Computed values

[optB88-vdW] NbTaAsP in Pc: theoretical energy separation between the highest filled and lowest empty states = 0.000 eV
[GGA-PBEsol] In6AlP5Sb2 in P1, As substituting for Sb (site 1 of 2), 1 in 4: theoretical energy separation between the highest filled and lowest empty states = 0.163 eV
[HSE06 hybrid DFT] Al₂Ti₆O in Fm3̄m, point defect Mo_Ti, sublattice concentration 1/24: theoretical energy separation between the highest filled and lowest empty states = 0.000 eV
[HSE06+D3(BJ)] Sb₄Te₂Se in C2/m, point defect Br_Te (site 1 of 2), sublattice concentration 1/12: theoretical energy separation between the highest filled and lowest empty states = 0.000 eV
[HSE06 hybrid DFT] Ga3AlN2P2 in P1, neutral Al vacancy (4-fold site), 32-atom cell: theoretical energy separation between the highest filled and lowest empty states = 0.000 eV
[HSE06 hybrid DFT] Cd4Se3Te in Pc, P substituting for Se (site 1 of 3), 1 in 12: theoretical energy separation between the highest filled and lowest empty states = 0.000 eV
[r2SCAN+D3(BJ)] Ga₂In₂SeTe₃ in P3m1, point defect Pb_In (site 1 of 2), sublattice concentration 1/8 (remark: doubtful: the moment doesn't fit the electron count, so bands are partly filled on this k-mesh): theoretical energy separation between the highest filled and lowest empty states = 0.000 eV
[MS1] SnAuLaCa in F4̄3m: theoretical energy separation between the highest filled and lowest empty states = 0.000 eV
[r2SCAN0] Zn₄Hg₃CdS₈ in P3m1, neutral point defect v_Hg (site 1 of 3), periodic cell with 48 atoms: theoretical energy separation between the highest filled and lowest empty states = 0.000 eV
[GGA-PBEsol] NiLa₂GeO₆ in C2/m, point defect In_Ge, sublattice concentration 1/4 (remark: not the ground state): theoretical energy separation between the highest filled and lowest empty states = 0.000 eV
[HSE06 hybrid DFT] MoCu₂O₅ in C2/m, neutral point defect v_O (4-fold site), periodic cell with 32 atoms: theoretical energy separation between the highest filled and lowest empty states = 0.733 eV, total magnetic moment per cell = 6 μB, largest local spin magnetic moment μ_spin = 0.738 μB
[SG4] ordered Sn₀.₀₆₂₅Ge₀.₀₆₂₅Si₀.₈₇₅ in I4̄m2, neutral point defect v_Si (next to 1 Ge and 3 Si), periodic cell with 32 atoms: theoretical energy separation between the highest filled and lowest empty states = 0.000 eV
[r2SCAN meta-GGA] Ga₉NAs₈ in P31m, neutral point defect Hᵢ, periodic cell with 36 atoms (remark: doubtful: the moment doesn't fit the electron count, so bands are partly filled on this k-mesh): theoretical energy separation between the highest filled and lowest empty states = 0.000 eV
[HSEsol] Mo₄SSe₅Te₂ in P3m1, neutral point defect v_Mo (site 3 of 4), periodic cell with 36 atoms (remark: doubtful: the moment doesn't fit the electron count, so bands are partly filled on this k-mesh): theoretical energy separation between the highest filled and lowest empty states = 0.000 eV, total magnetic moment per cell = 2.883 μB, largest local spin magnetic moment μ_spin = 0.452 μB
[DFT-LDA] In6PAs5 in R3, neutral Cu interstitial, 24-atom cell: theoretical energy separation between the highest filled and lowest empty states = 0.000 eV
[GGA-PBEsol] Ga₅PAs₂Sb₂ in P1, neutral point defect P_Ga (site 2 of 5), periodic cell with 30 atoms: theoretical energy separation between the highest filled and lowest empty states = 0.163 eV
[HSE06+D3(BJ)] VMg₂I₆ in P3̄1m, neutral point defect Fᵢ, periodic cell with 27 atoms: theoretical energy separation between the highest filled and lowest empty states = 0.923 eV, total magnetic moment per cell = 8 μB, largest local spin magnetic moment μ_spin = 2.449 μB
[r2SCAN meta-GGA] Ga₂O₃ in P6₃/mmc, neutral point defect Fᵢ, periodic cell with 40 atoms: theoretical energy separation between the highest filled and lowest empty states = 0.709 eV
[HSE06+D3(BJ)] Bi₂Sb₄SeTe₈ in P3m1, neutral point defect v_Bi (site 1 of 2), periodic cell with 45 atoms: theoretical energy separation between the highest filled and lowest empty states = 0.000 eV
[vdW-DF-cx] beta-As₂Te₃: theoretical energy separation between the highest filled and lowest empty states = 0.162 eV
[HSE06 hybrid DFT] PbHgNaSb in F4̄3m, point defect Bi_Sb, sublattice concentration 1/8: theoretical energy separation between the highest filled and lowest empty states = 0.000 eV
[HSE06+D3(BJ)] Bi₂SrO₄ in C2/m, point defect As_O (site 3 of 4), sublattice concentration 1/16: theoretical energy separation between the highest filled and lowest empty states = 0.993 eV, total magnetic moment per cell = 1 μB, largest local spin magnetic moment μ_spin = 0.468 μB
[HSE06 hybrid DFT] MnIrO₄ in I4₁md, neutral point defect Ir_Mn, periodic cell with 24 atoms (remark: doubtful: the cells may be in different spin or electronic states, so their differences needn't come from the stated change): theoretical energy separation between the highest filled and lowest empty states = 0.000 eV, total magnetic moment per cell = 0.500 μB, largest local spin magnetic moment μ_spin = 2.934 μB
[r2SCAN+rVV10] Al₂In₅As₆Sb in Cm, neutral point defect As_Al (next to 4 As), periodic cell with 28 atoms: theoretical energy separation between the highest filled and lowest empty states = 0.000 eV